| Compound | Space group | Case | Functional | Result |
|---|---|---|---|---|
| PbLuInS4 | Pnma | - | r2SCAN meta-GGA | ion-clamped dielectric constant (r²SCAN) 8.20 |
| TcIrB4 | Pmm2 | - | r2SCAN meta-GGA | logarithmic average phonon frequency ω_log 25.8 meV; λL (clean limit, r2SCAN) 68 nm; intrinsic coherence length ξ0 from r²SCAN 69 nm; superconducting gap variation over the Fermi surface (r2SCAN) 60 %; electron–phonon coupling constant times mean square phonon energy in r2SCAN 1302 meV² |
| TiNb10Cu | P3m1 | - | r2SCAN meta-GGA | volume 17.4 Å3/atom |
| Cs2NbO2N | Pnma | - | HSE06 hybrid DFT | computed band gap 3.70 eV |
| TiNb16Cu | P-31m | - | r2SCAN meta-GGA | E_form 0.03 eV/atom |
| KNa2Ag3Sb2 | R-3m | - | r2SCAN meta-GGA | E_form -0.39 eV/atom |
| Rb2Na2BeP2 | R-3m | - | r2SCAN meta-GGA | E_form -0.46 eV/atom |
| Y2Mo3Sn4 | P21/c | - | r2SCAN meta-GGA | crystal density 8.17 g cm⁻³; E_compound − E_competing phases 209 meV atom⁻¹; cohesive energy per atom 4.46 eV/atom; total DOS at the Fermi energy 0.36 per eV per atom |
| CeNiZn | P-62m | - | r2SCAN meta-GGA | crystal density 8.12 g cm⁻³; E_compound − E_competing phases 27 meV atom⁻¹; cohesive energy per atom 3.73 eV/atom; total DOS at the Fermi energy 1.06 per eV per atom |
| LiZnGaO3 | Cmc21 | - | HSE06 hybrid DFT | E_form -1.90 eV/atom |
| Ra2IBrF2 | P4mm | temperature: 300 | r2SCAN meta-GGA | max. principal κL (300 K, BTE, r2SCAN) 1.31 W m-1 K-1; minimum over directions of the lattice thermal conductivity κl at 300 K from r2SCAN Boltzmann transport 0.63 W m-1 K-1; ratio of κL in the most conductive direction to that in the least conductive at 300 K (Boltzmann transport, r²SCAN) 2.07; direction-averaged phonon thermal conductivity of the isotopically pure crystal at 300 K from the Boltzmann transport equation with r2SCAN 1.09 W m-1 K-1; r2SCAN Boltzmann-equation mean phonon linewidth relative to frequency at 300 K 3.3 %; wave-like tunneling fraction of the lattice thermal conductivity at 300 K from the Boltzmann transport equation with r2SCAN 8 % |
| ScRh4Ir | C2/m | - | DFT (PBEsol) | volume 14.2 Å3/atom |